{"formula": "Mo", "sg": "Im-3m", "case": "Al-S pair (Al on Mo's site and S on Mo's site), 108-site supercell, 3.07 Å apart, on lattice sites 3.15 Å apart, sharing 4 host neighbours", "xc": "RPBE on rescaled r2SCAN geometries", "remark": "the same calculation in r2SCAN missed its lab check on indium's pairs in Cu and Ag; may not be converged with the k-mesh", "binding energy (positive if they attract) [eV]": -0.115}
{"formula": "SiH4(ads) → SiH3(ads) + H(ads) on RhSi(011) (MnP structure, b < a < c), Si termination, Si precoverage 15.2 nm⁻²", "case": "cell cross-section 1.58 nm^2", "xc": "r2SCAN+rVV10//rev-vdW-DF2", "remark": "not checked against measurements", "reaction energy (each species adsorbed separately) [eV]": -1.10}
{"formula": "hydrogen interstitial (H_i) in amorphous In-Ge oxide with In:Ge = 5:1", "case": "mean of the values at the individual sites", "xc": "r2SCAN meta-GGA", "remark": "a learned potential made the glass; not checked against measurements; in r2SCAN it would probably ionise first at some sites", "lowest single-hop barrier (charge -1, H moves among the metals) [eV]": 0.78}
{"formula": "inverse spinel Zn2SnO4", "sg": "P4122", "case": "La substitutional on Sn (LaSn)", "xc": "DD-RSH-CAM", "remark": "this method missed its lab check", "lowest stable charge [e]": -1}
{"formula": "amorphous In-Ga-Zn-O (In:Ga:Zn = 2:3:1)", "case": "O atom (bonded to 2 Ga and 1 Zn; 3.59 Å from the defect) at interstitial H (charge -1; as a hydroxyl; nearest metals In at 2.3 Å, Ga at 2.5 Å, Ga at 2.6 Å, Ga at 2.7 Å and Zn at 3.0 Å)", "xc": "LAK on r2SCAN geometries", "remark": "such values missed their lab check; a learned potential made the glass; metals trap two of the electrons, and in HSE06 such forms are almost never as stable as charge +1; includes a lasting rearrangement of the glass", "quadrupole coupling C_Q of ¹⁷O [MHz]": 6.47}
{"formula": "α-cristobalite SiO2(101) with 4.9 single silanols per nm²", "case": "one impact of a neutral 50 eV Ar atom, incident along the normal, aimed at a point 0.1 Å from the highest Si atom, on a line that passes 0.87 Å from O at the top and 1.68 Å from H 0.1 Å above the top, slab at 0 K, depths below the host's highest atom, negative above it", "xc": "r2SCAN molecular dynamics", "remark": "one trajectory, not a mean", "kinetic energy of the slab (at 27.4 fs) [eV]": 21.94, "kinetic energy of the slab (at 37 fs) [eV]": 25.70, "kinetic energy of the slab (at 65.1 fs) [eV]": 17.82, "kinetic energy of the slab (at 91.9 fs) [eV]": 15.69, "kinetic energy of the slab (at 133.4 fs) [eV]": 12.97, "kinetic energy of the slab (at 161 fs) [eV]": 10.63}
{"formula": "single added Rh atom in borophosphosilicate glass of composition B:P:Si = 3:2:14", "case": "charge state +1, EF at midgap, averaged over the lowest-energy site of each cell", "xc": "HSE06 on r2SCAN geometries", "remark": "not checked against measurements; the glass is a bond-switching model", "solution energy (against a free Rh atom) [eV]": -2.27}
{"formula": "wurtzite GaN", "case": "pair made of a Sc substitutional on Ga and a Mn substitutional on Ga (ScGa–MnGa), charge 0, spin 2, about Cs symmetry, nucleus: Ga with 4 N at 1.93 to 1.96 Å, 3.22 Å from the atom with the most spin, mean of 2 alike", "xc": "DD-PBE0 on HSE06 geometries", "remark": "the isotropic part lacks core polarization", "isotropic ⁶⁹Ga hyperfine coupling a [MHz]": 19.3, "axial ⁶⁹Ga hyperfine coupling b (A∥ = a + 2b) [MHz]": 1.46}